Computed values

amorphous InGaZnO4, O atom (neighbours Ga at 1.89 Å (which has 4 O), Zn at 2.01 Å (4 O), Zn at 2.11 Å (4 O), In at 2.17 Å (5 O); 2.4 Å from the defect) at an O vacancy holding one H (charge +1; as H on metal; the missing O was bonded to 2 In and 1 Zn; nearest metals In at 2.1 Å, In at 2.1 Å, Zn at 2.3 Å, Ga at 2.9 Å and Zn at 3.1 Å) / DFT-r2SCAN (remark: such values missed their lab check; a learned potential made the glass; the structure isn't a minimum in HSE06) / quadrupole coupling C_Q of ¹⁷O -1.51 MHz / field-gradient asymmetry η 0.73